Simulation summary

Nb3VSe8 in #166 by HSE06 => calculated bandgap 0.00 eV
Ba2CoMoO6 in #225 by GW (G0W0@r2SCAN) => calculated bandgap 1.66 eV